Computed values

Formula; Symmetry; Method; Result
Pd4La2Ge3As; P4mm; r²SCAN; "stiffness coefficient c11 177 GPa; stiffness coefficient c12 64.1 GPa; stiffness coefficient c13 93.1 GPa; stiffness coefficient c33 167 GPa; stiffness coefficient c44 51.9 GPa; stiffness coefficient c66 33.6 GPa"
TiNbO4; P21/c; r²SCAN+U; stiffness coefficient c46 -54.9 GPa
Ni6Ho3Si2; Im-3m; r²SCAN; "stiffness coefficient c11 213 GPa; stiffness coefficient c12 93.2 GPa; stiffness coefficient c44 90.8 GPa"
RhZr6Te2; P-62m; r²SCAN; "stiffness coefficient c11 199 GPa; stiffness coefficient c12 84.6 GPa; stiffness coefficient c13 87.6 GPa; stiffness coefficient c33 185 GPa; stiffness coefficient c44 70.8 GPa"